DFT results

* Sr3SSe2 (Immm, no. 71): MACE-MPA-0+D3(BJ) (machine-learned potential) (remark: without LO-TO splitting) maximum zone-center phonon frequency (no LO-TO splitting) 195 cm⁻¹
* In2HfO5 (001) surface (Cmcm, no. 63), 16.1 Å slab: PBEsol theoretical lowest direct bandgap 2.091 eV